ordinary carbon-carbon bond near the boundary between SiO2 and the polar faces of the 4H polytype of SiC (model 4), 1.1 Å into the 4H-SiC from interface 1, the Si face, (0001), of 4H-SiC against SiO2, total charge 0, reaction: C-C + H2S → C-SH + H-C
functional: r2SCAN+rVV10
remark: one path at one site in one model; an end point may not be fully relaxed; not checked against measurements
initial-state energy, E_IS, with the lone neutral site and H2S in the gas phase as the energy zero: 0.98 eV